First-principles data

## O-doped Ir Σ5 (310)[001] symmetric tilt grain boundary (fcc), one solute atom per 0.94 nm²
DFT-r2SCAN results
remark: not checked against measurements
free surface segregation energy E_seg (bulk Ir substitutional reference, as-cleaved solute site, exothermic negative): -3.38 eV